ordered Hf0.5Zr0.5O2 (Pc), aluminum-on-hafnium substitution neighboring a gallium-on-hafnium substitution, polar orthorhombic phase, Hf and Zr in alternate (001) planes, charge -1, spin 1/2, about C1 symmetry, nucleus: Hf with 7 O at 2.05 to 2.30 Å, 3.59 Å from the atom with the most spin
functional: PBEsol on HSE06 geometries
remark: this charge is never the stable one
∫(ρ↑ − ρ↓) dV over the atom's Voronoi cell: 0.002 electrons

diamond (C), substitutional boron neighboring substitutional beryllium, charge 0, spin 1/2, about Cs symmetry, nucleus: C with 4 C at 1.50 to 1.55 Å, 1.5 Å from the atom with the most spin, mean of 2 alike
functional: r²SCAN on HSE06 geometries
remark: probably depends on the cell's size
∫(ρ↑ − ρ↓) dV over the atom's Voronoi cell: 0.011 electrons

baddeleyite-type HfO2, nitrogen-on-oxygen substitution neighboring a niobium-on-hafnium substitution, charge +1, spin 1/2, on the O site with 3 Hf at a mean 2.08 Å, about C1 symmetry, nucleus: Hf with 6 O at 2.02 to 2.25 Å and 1 N at 2.23 Å, 2.23 Å from the atom with the most spin
functional: HSE
remark: this charge is never the stable one
∫(ρ↑ − ρ↓) dV over the atom's Voronoi cell: -0.006 electrons
p-orbital spin population in the atom's PAW sphere: -0.001 electrons
d-orbital spin population in the atom's PAW sphere: -0.008 electrons

4H-SiC (P63mc), calcium-on-silicon substitution, 4H polytype, charge -1, spin 1/2, on the quasi-cubic site of Si, about Cs symmetry, nucleus: Si with 4 C at 1.87 to 1.89 Å, 3.21 Å from the atom with the most spin
functional: HSE
∫(ρ↑ − ρ↓) dV over the atom's Voronoi cell: 0.000 electrons
spin-up minus spin-down s occupation in the atom's PAW sphere: 0.001 electrons

GaP, oxygen-on-phosphorus substitution neighboring a silicon-on-gallium substitution, charge +1, spin 1/2, about Cs symmetry, nucleus: P with 4 Ga at 2.33 to 2.37 Å, 2.33 Å from the atom with the most spin, mean of 2 alike
functional: r²SCAN on HSE06 geometries
remark: this charge is never the stable one
∫(ρ↑ − ρ↓) dV over the atom's Voronoi cell: 0.039 electrons

rutile SnO2, calcium-on-tin substitution, charge +1, spin 3/2, about Cs symmetry, nucleus: Sn with 6 O at 1.99 to 2.15 Å, 2.15 Å from the atom with the most spin
functional: DD-PBE0 on HSE06 geometries
remark: the ground state is unsure
∫(ρ↑ − ρ↓) dV over the atom's Voronoi cell: -0.006 electrons

wurtzite GaN (P63mc), Mn on Ga's site next to Sc on Ga's site, charge +2, spin 1, about Cs symmetry, nucleus: Sc with 4 N at 2.04 to 2.14 Å, part of the defect, 3.18 Å from the atom with the most spin
functional: PBEsol on HSE06 geometries
∫(ρ↑ − ρ↓) dV over the atom's Voronoi cell: 0.016 electrons

Ge, substitutional iron, at the measured lattice, charge -2, spin 2, about D2d symmetry, nucleus: Ge with 4 Ge at 2.43 to 2.45 Å, 6.17 Å from the atom with the most spin, mean of 4 alike
functional: PBEsol on HSE06 geometries
remark: another electronic state than HSE06's
∫(ρ↑ − ρ↓) dV over the atom's Voronoi cell: 0.019 electrons

C-type Y2O3, oxygen–yttrium divacancy, charge 0, spin 1/2, on the Y site with 6 O at a mean 2.28 Å, about C1 symmetry, nucleus: Y with 6 O at 2.19 to 2.32 Å, 2.28 Å from the atom with the most spin
functional: r²SCAN on HSE06 geometries
remark: this charge is never the stable one
∫(ρ↑ − ρ↓) dV over the atom's Voronoi cell: -0.012 electrons

wurtzite AlN (P63mc), Ge on Al's site next to a vacancy of Al, charge +1, spin 3/2, about Cs symmetry, nucleus: Al with 4 N at 1.87 to 1.89 Å, 1.88 Å from the atom with the most spin, mean of 2 alike
functional: r²SCAN on HSE06 geometries
∫(ρ↑ − ρ↓) dV over the atom's Voronoi cell: -0.002 electrons

MgO, platinum-on-magnesium substitution, charge -1, spin 1/2, about D4h symmetry, nucleus: Pt with 6 O at 2.24 to 2.45 Å, part of the defect and with the most spin
functional: HSE
∫(ρ↑ − ρ↓) dV over the atom's Voronoi cell: 0.747 electrons
spin-up minus spin-down s occupation in the atom's PAW sphere: -0.008 electrons
p-orbital spin population in the atom's PAW sphere: 0.001 electrons
d-orbital spin population in the atom's PAW sphere: 0.766 electrons

Si, interstitial magnesium, charge +1, spin 1/2, about Td symmetry, nucleus: Si with 4 Si at 2.36 Å, 7.09 Å from the atom with the most spin, mean of 4 alike
functional: r²SCAN on HSE06 geometries
remark: probably depends on the cell's size; sensitive to the k-mesh
∫(ρ↑ − ρ↓) dV over the atom's Voronoi cell: 0.002 electrons

rutile (TiO2), fluorine-on-oxygen substitution neighboring a fluorine-on-oxygen substitution, charge +1, spin 1/2, about C1 symmetry, nucleus: F with 3 Ti at 2.12 to 2.14 Å, part of the defect, 4.06 Å from the atom with the most spin
functional: HSE
remark: this charge is never the stable one
∫(ρ↑ − ρ↓) dV over the atom's Voronoi cell: 0.000 electrons

BN (F-43m), Ti on B's site, charge 0, spin 1/2, about D2d symmetry, nucleus: Ti with 4 N at 1.85 Å, part of the defect and with the most spin
functional: HSE
∫(ρ↑ − ρ↓) dV over the atom's Voronoi cell: 0.846 electrons
spin-up minus spin-down s occupation in the atom's PAW sphere: 0.008 electrons
p-orbital spin population in the atom's PAW sphere: 0.004 electrons
d-orbital spin population in the atom's PAW sphere: 0.846 electrons

monoclinic InGaZnO4 (P2/m), cobalt-on-gallium substitution, Ga and Zn ordered in rows, charge -1, spin 3/2, about Cs symmetry, nucleus: Ga with 5 O at 1.85 to 2.20 Å, 3.31 Å from the atom with the most spin, mean of 2 alike
functional: PBEsol on HSE06 geometries
∫(ρ↑ − ρ↓) dV over the atom's Voronoi cell: 0.005 electrons

α-quartz SiO2 (P3221), Mg on Si's site next to S on O's site, charge -1, spin 1/2, about C1 symmetry, nucleus: Si with 3 O at 1.61 Å and 1 S at 2.08 Å, 2.08 Å from the atom with the most spin
functional: PBEsol on HSE06 geometries
∫(ρ↑ − ρ↓) dV over the atom's Voronoi cell: 0.021 electrons

hexagonal La2O3 (P-3m1), Zr on La's site next to a vacancy of O, charge +2, spin 1/2, on the O site with 4 La at a mean 2.39 Å, about C3v symmetry, nucleus: La with 6 O at 2.36 to 2.65 Å, with the most spin, mean of 3 alike
functional: PBEsol on HSE06 geometries
∫(ρ↑ − ρ↓) dV over the atom's Voronoi cell: 0.183 electrons

zinc-blende InP (F-43m), As on In's site, charge +1, spin 1/2, about Td symmetry, nucleus: P with 1 As at 2.47 Å and 3 In at 2.60 Å, with the most spin, mean of 4 alike
functional: r²SCAN on HSE06 geometries
∫(ρ↑ − ρ↓) dV over the atom's Voronoi cell: 0.177 electrons

zinc-blende Si0.5Ge0.5, gallium-on-silicon substitution neighboring the silicon vacancy, an ordered alloy, charge 0, spin 1/2, about C1 symmetry, nucleus: Ga with 4 Ge at 2.42 to 2.56 Å, part of the defect, 4.38 Å from the atom with the most spin
functional: HSE
∫(ρ↑ − ρ↓) dV over the atom's Voronoi cell: 0.000 electrons
spin-up minus spin-down s occupation in the atom's PAW sphere: -0.001 electrons
p-orbital spin population in the atom's PAW sphere: 0.001 electrons
d-orbital spin population in the atom's PAW sphere: 0.001 electrons

zinc-blende GaAs (F-43m), O on As's site next to Te on As's site, charge +1, spin 1/2, about C1 symmetry, nucleus: Ga with 4 As at 2.45 Å, 4.05 Å from the atom with the most spin, the higher in isotropic coupling's size of 2 such
functional: r²SCAN on HSE06 geometries
remark: this charge is never the stable one
∫(ρ↑ − ρ↓) dV over the atom's Voronoi cell: 0.024 electrons

monoclinic ZrO2, fluorine-on-oxygen substitution neighboring a lanthanum-on-zirconium substitution, charge +1, spin 1/2, on the O site with 3 Zr at a mean 2.09 Å, about C1 symmetry, nucleus: F with 2 Zr at 2.10 to 2.25 Å and 1 La at 2.32 Å, part of the defect, 3.11 Å from the atom with the most spin
functional: r²SCAN on HSE06 geometries
remark: a lower, rearranged state exists
∫(ρ↑ − ρ↓) dV over the atom's Voronoi cell: 0.000 electrons

alpha-Al2O3, lanthanum-on-aluminum substitution neighboring a zirconium-on-aluminum substitution, charge +2, spin 1/2, about C1 symmetry, nucleus: La with 11 O at 2.13 to 3.07 Å, part of the defect, 4.13 Å from the atom with the most spin
functional: DD-PBE0 on HSE06 geometries
∫(ρ↑ − ρ↓) dV over the atom's Voronoi cell: 0.027 electrons

tetragonal SrTiO3 (I4/mcm), gold-on-titanium substitution, charge -2, spin 1/2, about C1 symmetry, nucleus: Ti with 6 O at 1.82 to 2.07 Å, 3.9 Å from the atom with the most spin
functional: DD-PBE0 on HSE06 geometries
remark: this charge is never the stable one; some of the distortion may be the host's own
∫(ρ↑ − ρ↓) dV over the atom's Voronoi cell: 0.030 electrons

zircon-type HfSiO4, bismuth-on-hafnium substitution, charge 0, spin 1/2, about D2d symmetry, nucleus: Si with 4 O at 1.62 to 1.63 Å, 3.67 Å from the atom with the most spin, mean of 4 alike
functional: r²SCAN on HSE06 geometries
∫(ρ↑ − ρ↓) dV over the atom's Voronoi cell: 0.003 electrons